DFT results

crystal; space group; method; result
Ir₃MnV₂; #65; r2SCAN meta-GGA; "V 3d electron count per atom (filled states) 3.8; occupied V 3d band center relative to the Fermi level -2.37 eV; Mn 3d electron count per atom (filled states) 5.6; occupied Mn 3d band center relative to the Fermi level -2.85 eV; Ir 5d electron count per atom (filled states) 8.0; occupied Ir 5d band center relative to the Fermi level -3.45 eV"
In₂YBa₃O₆; #164; r2SCAN meta-GGA; "In 5p electron count per atom (filled states) 1.2; occupied In 5p band center relative to the Fermi level -2.13 eV; O 2p electron count per atom (filled states) 5.1; occupied O 2p band center relative to the Fermi level -2.35 eV"
Ga₂Pt₅Ni; #55; r2SCAN meta-GGA; "Ga 4p electron count per atom (filled states) 2.2; occupied Ga 4p band center relative to the Fermi level -4.88 eV"
C13H16ClNOS; P-1; r²SCAN+rVV10; "C 2p electron count per atom (filled states) 2.8; C 2p-band center vs. VBM (occupied states) -4.58 eV; H 1s electron count per atom (filled states) 0.7; H 1s-band center vs. VBM (occupied states) -5.16 eV; O 2p electron count per atom (filled states) 4.8; O 2p-band center vs. VBM (occupied states) -3.18 eV"
Pd₇MgAs₂Te₂; #139; r2SCAN meta-GGA; "Pd 4d electron count per atom (filled states) 9.3; occupied Pd 4d band center relative to the Fermi level -3.10 eV; As 4s electron count per atom (filled states) 1.7; occupied As 4s band center relative to the Fermi level -11.37 eV; As 4p electron count per atom (filled states) 3.4; occupied As 4p band center relative to the Fermi level -3.72 eV"
Al₅Ag₅Ca₂; #47; r2SCAN meta-GGA; "Ag 4d electron count per atom (filled states) 9.8; occupied Ag 4d band center relative to the Fermi level -5.58 eV; Al 3p electron count per atom (filled states) 2.7; occupied Al 3p band center relative to the Fermi level -3.08 eV"
Y5AuZn4; P4/mmm; r2SCAN meta-GGA; "Y 4d electron count per atom (filled states) 2.4; occupied Y 4d band center relative to the Fermi level -1.88 eV; Au 5d electron count per atom (filled states) 9.6; occupied Au 5d band center relative to the Fermi level -5.14 eV; Zn 3d electron count per atom (filled states) 9.9; occupied Zn 3d band center relative to the Fermi level -7.20 eV"
NiNaRbP₂; #63; r2SCAN meta-GGA; "Rb 4p electron count per atom (filled states) 6.0; Rb 4p-band center vs. VBM (occupied states) -12.36 eV; Ni 3d electron count per atom (filled states) 8.9; Ni 3d-band center vs. VBM (occupied states) -1.76 eV; P 3p electron count per atom (filled states) 4.0; P 3p-band center vs. VBM (occupied states) -3.44 eV"
CdTl₂Br₂Cl₂; #40; r²SCAN+rVV10; "Tl 6s electron count per atom (filled states) 1.9; Tl 6s-band center vs. VBM (occupied states) -3.43 eV; Tl 6p electron count per atom (filled states) 0.8; Cd 4d electron count per atom (filled states) 10; Cd 4d-band center vs. VBM (occupied states) -7.58 eV; Br 4p electron count per atom (filled states) 5.5"
Zn₂Sr₂Ge; #12; r2SCAN meta-GGA; "Zn 3d electron count per atom (filled states) 10; occupied Zn 3d band center relative to the Fermi level -7.38 eV; Ge 4s electron count per atom (filled states) 1.7; occupied Ge 4s band center relative to the Fermi level -8.22 eV; Ge 4p electron count per atom (filled states) 4.3; occupied Ge 4p band center relative to the Fermi level -1.96 eV"
Sr2CuWO6; I4/mmm; r²SCAN+U; "Cu 3d electron count per atom (filled states) 9.1; Cu 3d-band center vs. VBM (occupied states) -3.49 eV; W 5d electron count per atom (filled states) 3.0; W 5d-band center vs. VBM (occupied states) -4.78 eV; O 2p electron count per atom (filled states) 5.1; O 2p-band center vs. VBM (occupied states) -2.74 eV"
UHSBr; #160; r²SCAN+rVV10; "U 6d electron count per atom (filled states) 2.5; U 5f electron count per atom (filled states) 2.8; U 5f-band center vs. VBM (occupied states) -0.86 eV; H 1s electron count per atom (filled states) 1.0; H 1s-band center vs. VBM (occupied states) -4.09 eV; S 3p electron count per atom (filled states) 4.3"
Sn₂V₃Nb₃; #25; r2SCAN meta-GGA; "Nb 4d electron count per atom (filled states) 4.4; occupied Nb 4d band center relative to the Fermi level -2.00 eV; V 3d electron count per atom (filled states) 3.9; occupied V 3d band center relative to the Fermi level -1.33 eV; Sn 5s electron count per atom (filled states) 1.2; occupied Sn 5s band center relative to the Fermi level -8.45 eV"
SnCuLaS₃; #11; r2SCAN meta-GGA; "La 5d electron count per atom (filled states) 1.8; La 4f electron count per atom (filled states) 0.2; La 4f-band center vs. VBM (occupied states) -2.15 eV; Cu 3d electron count per atom (filled states) 9.7; Cu 3d-band center vs. VBM (occupied states) -2.11 eV; Sn 5s electron count per atom (filled states) 1.9"
C₁₀H₁₀N₄O₂S₂; #2; r²SCAN+rVV10; "C 2p electron count per atom (filled states) 2.7; C 2p-band center vs. VBM (occupied states) -5.42 eV; H 1s electron count per atom (filled states) 0.6; H 1s-band center vs. VBM (occupied states) -6.13 eV; O 2p electron count per atom (filled states) 4.6; O 2p-band center vs. VBM (occupied states) -4.79 eV"
TlYZnSe3; Cmcm; r²SCAN+rVV10; "Se 4p electron count per atom (filled states) 4.8; Se 4p-band center vs. VBM (occupied states) -2.14 eV"
BaVMoO6; C2; r²SCAN+U; "Ba 5p electron count per atom (filled states) 5.9; Ba 5p-band center vs. VBM (occupied states) -11.68 eV; V 3d electron count per atom (filled states) 2.9; V 3d-band center vs. VBM (occupied states) -3.69 eV; Mo 4d electron count per atom (filled states) 3.3; Mo 4d-band center vs. VBM (occupied states) -5.72 eV"
SrBr₂·6H₂O; #150; r²SCAN+rVV10; "O 2p electron count per atom (filled states) 5.0; O 2p-band center vs. VBM (occupied states) -4.31 eV; H 1s electron count per atom (filled states) 0.4; H 1s-band center vs. VBM (occupied states) -7.09 eV; Br 4p electron count per atom (filled states) 5.6; Br 4p-band center vs. VBM (occupied states) -0.77 eV"
K2PdSb2; Cmcm; r²SCAN+rVV10; "K 3p electron count per atom (filled states) 6.0; K 3p-band center vs. VBM (occupied states) -14.61 eV; Pd 4d electron count per atom (filled states) 9.4; Pd 4d-band center vs. VBM (occupied states) -2.32 eV; Sb 5s electron count per atom (filled states) 1.7; Sb 5s-band center vs. VBM (occupied states) -8.74 eV"
hexagonal perovskite Ru₂YbBa₃O₉; -; r2SCAN meta-GGA; "Ba 5p electron count per atom (filled states) 5.9; occupied Ba 5p band center relative to the Fermi level -12.26 eV; Yb 5d electron count per atom (filled states) 1.3; occupied Yb 5d band center relative to the Fermi level -3.92 eV; Yb 4f electron count per atom (filled states) 13.1; occupied Yb 4f band center relative to the Fermi level -1.89 eV"
Al₂Pd₂MgSc; #164; r2SCAN meta-GGA; "Sc 3d electron count per atom (filled states) 1.8; occupied Sc 3d band center relative to the Fermi level -1.97 eV; Pd 4d electron count per atom (filled states) 9.4; occupied Pd 4d band center relative to the Fermi level -3.73 eV; Al 3p electron count per atom (filled states) 2.5; occupied Al 3p band center relative to the Fermi level -2.87 eV"
Na3La2NpSe6; C2/m; r²SCAN+rVV10; "Se 4p electron count per atom (filled states) 4.8; Se 4p-band center vs. VBM (occupied states) -2.35 eV"
Hf2MnGe2; C2/m; r2SCAN meta-GGA; "Hf 5d electron count per atom (filled states) 3.2; occupied Hf 5d band center relative to the Fermi level -2.38 eV; Mn 3d electron count per atom (filled states) 5.8; occupied Mn 3d band center relative to the Fermi level -2.60 eV; Ge 4s electron count per atom (filled states) 1.3; occupied Ge 4s band center relative to the Fermi level -9.65 eV"
C₈H₈CdN₄S₂; #15; r²SCAN+rVV10; "Cd 4d electron count per atom (filled states) 10; Cd 4d-band center vs. VBM (occupied states) -7.43 eV; C 2p electron count per atom (filled states) 2.6; C 2p-band center vs. VBM (occupied states) -4.77 eV; N 2p electron count per atom (filled states) 3.9; N 2p-band center vs. VBM (occupied states) -4.92 eV"
TlFr₄SbCl₁₂; #123; r²SCAN+rVV10; "Tl 6s electron count per atom (filled states) 1.0; Tl 6s-band center vs. VBM (occupied states) -5.35 eV; Tl 6p electron count per atom (filled states) 1.4; Sb 5s electron count per atom (filled states) 1.3; Sb 5s-band center vs. VBM (occupied states) -11.14 eV; Sb 5p electron count per atom (filled states) 2.2"
GaRuMnTi; #216; r2SCAN meta-GGA; "Ti 3d electron count per atom (filled states) 2.9; occupied Ti 3d band center relative to the Fermi level -2.28 eV; Mn 3d electron count per atom (filled states) 5.7; occupied Mn 3d band center relative to the Fermi level -3.08 eV; Ru 4d electron count per atom (filled states) 7.5; occupied Ru 4d band center relative to the Fermi level -2.74 eV"
Cu₂Ni₇La₃; #166; r2SCAN meta-GGA; "La 5d electron count per atom (filled states) 2.6; occupied La 5d band center relative to the Fermi level -2.84 eV; La 4f electron count per atom (filled states) 0.3; occupied La 4f band center relative to the Fermi level -1.95 eV; Ni 3d electron count per atom (filled states) 8.9; occupied Ni 3d band center relative to the Fermi level -1.81 eV"
BiAgO₃; #65; r2SCAN meta-GGA; "Ag 4d electron count per atom (filled states) 9.4; occupied Ag 4d band center relative to the Fermi level -3.75 eV; Bi 6s electron count per atom (filled states) 1.5; occupied Bi 6s band center relative to the Fermi level -9.29 eV; Bi 6p electron count per atom (filled states) 1.2; occupied Bi 6p band center relative to the Fermi level -4.94 eV"
Fe₈Si₂B₃; #59; r2SCAN meta-GGA; "Fe 3d electron count per atom (filled states) 6.8; occupied Fe 3d band center relative to the Fermi level -2.98 eV; Si 3p electron count per atom (filled states) 3.1; occupied Si 3p band center relative to the Fermi level -4.79 eV; B 2p electron count per atom (filled states) 2.8; occupied B 2p band center relative to the Fermi level -5.33 eV"
VOF₃; #14; r²SCAN+rVV10; "V 3d electron count per atom (filled states) 2.8; V 3d-band center vs. VBM (occupied states) -2.60 eV; O 2p electron count per atom (filled states) 4.3; O 2p-band center vs. VBM (occupied states) -0.88 eV; F 2p electron count per atom (filled states) 5.5; F 2p-band center vs. VBM (occupied states) -2.28 eV"
Cs3KTl2Br6; C2/m; r²SCAN+rVV10; "Tl 6p electron count per atom (filled states) 0.8; Br 4p electron count per atom (filled states) 5.6; Br 4p-band center vs. VBM (occupied states) -1.18 eV"
Ir₁₂CrTi₃; #123; r2SCAN meta-GGA; "Ti 3d electron count per atom (filled states) 2.8; occupied Ti 3d band center relative to the Fermi level -2.69 eV; Cr 3d electron count per atom (filled states) 5.0; occupied Cr 3d band center relative to the Fermi level -2.47 eV; Ir 5d electron count per atom (filled states) 7.9; occupied Ir 5d band center relative to the Fermi level -3.45 eV"